| Compound | System | Functional | Remark | Result |
|---|---|---|---|---|
| reaction Al(N(CH3)2)(EtCp)* → Al(EtCp)* + N(CH3)2* on Al-terminated RuAl(100) | - | rev-vdW-DF2 | - | Al-N bond length in the transition state (breaking bond) 3.27 angstrom; TS imaginary mode frequency with a frozen slab (absolute value) 35 1/cm; q_ads(TS), net Bader charge -0.97 e; ΔE_ZPE‡ for the forward reaction -0.05 eV |
| single Mo atom on free-standing monolayer 1H-WSe2 with a V_WSe3 vacancy complex (one W and three neighbouring Se, cut from the upper face) | - | RPBE on r²SCAN+rVV10 geometries | not checked against measurements; a trap on the path costs more to leave; leaving the opening costs more | energy barrier for penetration through the sheet from above, measured from the landing site 0.87 eV; crossing barrier from the lower face to the upper face, with the landed adatom as initial state 0.20 eV |
| amorphous InGaZnO4 (cooled at 270 K/ps) | O atom (bonded to 2 In, 1 Ga and 1 Zn; to 1 In, 1 Ga and 1 Zn without the defect; 2.81 Å from the defect) at interstitial H (charge -1; as H on metal; nearest metals In at 1.8 Å, In at 2.8 Å, Zn at 3.1 Å, Ga at 3.1 Å and Zn at 3.3 Å) | r2SCAN meta-GGA | such values missed their lab check; a learned potential made the glass; usually not the lowest form at this charge | NQCC C_Q for ¹⁷O 2.44 MHz; quadrupolar asymmetry 0.36 |
| vacuum-separated ZrO2 (-101) slab containing 7 cation layers and constructed from the monoclinic structure (space group P21/c) | unpassivated | HSE06 on r²SCAN+rVV10 geometries | not checked against measurements; the k-mesh can miss a band edge | ionisation energy (mean of both faces) 7.42 eV; mean electron affinity of the two faces 1.94 eV; computed band gap Eg (counting any surface states) 5.48 eV |